DFT results

optB86b-vdW on r2SCAN geometries predicts that Au solute in RuAl in Pm-3m (Δμi ≤ 0 and vacancy E_f ≥ 0 as the only bounds on the rich limits, no limits from other compounds) (remark: the same calculation in r2SCAN missed its lab check; this route is in doubt) has a Ru-rich equilibrium activation enthalpy of diffusion via V_Ru, with its most stable site as the zero of energy of 3.87 eV, a Ru-rich equilibrium activation enthalpy of diffusion via V_Al, with its most stable site as the zero of energy of 6.94 eV, an Al-rich equilibrium activation enthalpy of diffusion via V_Ru, with its most stable site as the zero of energy of 2.61 eV and an Al-rich equilibrium activation enthalpy of diffusion via V_Al, with its most stable site as the zero of energy of 10.71 eV.